{"compound": "AlIn5P4Sb2", "space_group": "P3m1", "method": "SevenNet-l3i5 (machine-learned potential)", "lowest optical phonon at the zone centre (negative if imaginary) [cm⁻¹]": 21.21}
{"compound": "NiCo3Ca2Si4", "space_group": "C222", "method": "HSE06 hybrid DFT", "density of states within about 0.2 eV of the Fermi level [states/eV per atom]": 0.288}